formula; space group; case; functional; remark; result
a-In-Zn-O (cation ratio In:Zn = 1:1); -; O atom (bonded to 3 In and 1 Zn at 1.89 to 2.48 Å), defect-free, quenched sample 7; r2SCAN meta-GGA; "such values missed their lab check; a learned potential made the glass"; "quadrupole coupling C_Q of ¹⁷O 2.83 MHz; field-gradient asymmetry η 0.86"
bare Ru(0001); -; band of the antisymmetric deformation of CH3 bonded to Al (2 modes per cell) at the reacting site after the step AlMe3 → AlMe2* + Me*, 1.0 nm² cell; r2SCAN+rVV10; "such values missed their lab check in r2SCAN+rVV10; the product may have lower forms"; "harmonic wavenumber (intensity-weighted mean) 1431 cm-1; harmonic wavenumber with D in place of H 1035 cm-1"
cubic CZr; Fm-3m, cubic; vacancy-assisted Ni migration, on C's site, paired with a vacancy of C; RPBE on r2SCAN geometries; the same calculation in r2SCAN missed its lab check; activation energy of diffusion at a fixed vacancy concentration 2.29 eV
gaseous Te(NH2)(NEt2); -; name: amido(diethylamido)tellurium; binary-encounter-Bethe (BEB) theory on G0W0 levels//ωB97X-D3(BJ); this method missed its lab check; peak total electron-impact ionization cross section 22.8 Å²
β-Si3N4(0001) with surface densities of 6.0 nm⁻² for NH2 and 6.0 nm⁻² for NH; -; band of the antisymmetric Si-N stretch of NH bonded to two Si (one mode per cell) at the reacting site after the step N-H* + SiH3(NiPr2) → N-SiH3* + HNiPr2, 1.5 nm² cell; rev-vdW-DF2; "such values missed their lab check in r2SCAN+rVV10; the product may have lower forms"; harmonic wavenumber 933 cm-1
an Al vacancy near the interface of SiO2 on the polar faces of Al0.25Ga0.75N; -; 3.1 Å into the Al0.25Ga0.75N from interface 1, the metal face, (0001), of Al0.25Ga0.75N against SiO2, at a site bonded to 4 N; HISS; "one site in one model; the defect moves or rebonds away from this site; not converged with the cell's size; the same calculation in HSE06 missed its lab check"; transition level above valence band of Al0.25Ga0.75N (+3/0) 1.02 eV
elementary step COH* → CO* + H* on D0₂₃-type ZrAl3(110) with Al termination; -; -; rev-vdW-DF2; this method missed its lab check; activation barrier from the adsorbed reactant 0.52 eV
the reaction Mo((CH3)3CN)2(N(CH3)2)2* → Mo((CH3)3CN)2(N(CH3)2)* + N(CH3)2* on Si-terminated tetragonal MoSi2(112) precovered with 2.4 N(CH3)2 per nm²; -; 1.65 nm² cell; optB88-vdW//rev-vdW-DF2; "the same calculation in rev-vdW-DF2 missed its lab check on clean surfaces' barriers; the surface itself rearranges; the layer rearranges into a higher form than its reference, and a lower one may exist; the clean surface was searched harder than the layer; it binds differently on the clean surface"; energy of the transition state less that on the clean surface, both relative to the gas 1.37 eV
(101)-oriented alpha-cristobalite SiO2 with 4.9 Q3 Si-OH surface sites per nm²; -; "band of the Si-O stretch of OH bonded to Si (mixed with the bend of OH bonded to Si; motion of the slab's own bonds; 10 modes per cell) at the reacting site before the step O-H* + RuCpEt(CO)2 → O-Ru(C5H5)(CO)2* + C2H6, 1.6 nm² cell"; r2SCAN+rVV10; such values missed their lab check in r2SCAN+rVV10; "harmonic wavenumber (intensity-weighted mean) 922 cm-1; harmonic wavenumber with D in place of H 879 cm-1"
Ge–Si bond oxidation in Ge(SiH3)3-SiH3 (SiGe model cluster) by aqueous ClO⁻; -; 3 further explicit waters, etchant at 1 mol/L, multistep oxidation; ωB97M-V/SMD//B3LYP-D4; "this method missed its lab check; the change with temperature is unreliable; only the oxidant's O transfer was searched, and its Cl transfer may be much faster; ωB97M-V's barriers for Ge and SiGe are far above those from measured etch rates"; "Gibbs energy barrier at 80 °C (largest rise from the reactants or any minimum reached first) 62.5 kJ/mol; log10 of the Eyring rate per bond in s⁻¹ (80 °C, 1 mol/L of etchant) 3.6"
the reaction AlI3* → AlI2* + I* on Al/Ni-terminated NiAl(110) precovered with 1.2 iPr-dad per nm²; -; 1.64 nm² cell, iPr-dad: 1,4-diisopropyl-1,4-diazabutadiene; optB88-vdW//rev-vdW-DF2; "the same calculation in rev-vdW-DF2 missed its lab check on clean surfaces' barriers; an adsorbed state may be short-lived; an earlier saddle may be higher"; activation barrier from the adsorbed reactant 0.14 eV
aqueous Si-Ge scission with HF2⁻ as the etching species (Si(OH)F2-GeH3 cluster for SiGe); -; 3 further explicit waters, etchant at 1 mol/L, associative path; r2SCAN-D4/SMD//B3LYP-D4; this method missed its lab check; "Gibbs energy of the fourth intermediate relative to the separated reactants (with the bond broken and a new group on the center, 25 °C) -12.5 kJ/mol; Gibbs energy of the product complex relative to the separated reactants (25 °C) -120.7 kJ/mol"
hexagonal La2O3; P-3m1; Hf on La's site next to Hf on La's site, charge +1, spin 1/2, about C1 symmetry, nucleus: La with 7 O at 2.40 to 2.85 Å, 5.08 Å from the atom with the most spin; PBEsol on HSE06 geometries; this charge is never the stable one; net spin on the atom (in its Voronoi cell) 0.056 electrons
N2H4/Rh(100) adsorption system; -; -; detailed balance with unit sticking on r2SCAN+rVV10//rev-vdW-DF2; the same calculation in rev-vdW-DF2 missed its lab check on binding energies; "log10 of the desorption rate constant in s⁻¹ (200 °C) -2.2; log10 of the desorption rate constant in s⁻¹ (300 °C) 1.1; log10 of the desorption rate constant in s⁻¹ (400 °C) 3.4"
N replacing O near the interface of an amorphous HfO2 layer on amorphous In3GaZn2O8; -; 0.5 Å into the amorphous HfO2 from interface 1, at a site bonded to 2 Hf + 1 In + 1 Zn; HISS; "one site in one model; a metastable level in HSE06; includes a wider rearrangement of the stack; the same calculation in HSE06 missed its lab check"; transition level above valence band of amorphous In3GaZn2O8 (+1/0) 2.27 eV
regular Al-O bond near the interface of Al2O3 on Ge(001); -; 0.9 Å into the amorphous Al2O3 from interface 1, the upper (001) face of Ge against Al2O3, total charge 0, reaction: Al-O + HF → Al-F + H-O; r2SCAN meta-GGA; "one path at one site in one model; the end is hardly a minimum; not checked against measurements"; reaction energy (final less initial state) 0.98 eV